compound; symmetry; system; method; V/N [Å³/atom]
rhombohedral magnesium zinc oxide Mg2Zn3O5; R-3m, No. 166; uniaxial strain ∥ [11-20]: -1%; rigid-ion Morse (force field); 9.2
tetragonal strontium niobium titanium oxide Sr2NbTiO6; P4/mmm, No. 123; -; DFT-PBEsol; 12.4
tetragonal hafnium germanide Hf2Ge; I4/mcm, No. 140; +3% biaxial strain parallel to (100); DFT-PBEsol; 19.5
orthorhombic platinum nickel silicide PtNi3Si4; Cmc21, No. 36; uniaxial strain ∥ [010]: +1.6%; DFT-PBE; 13.1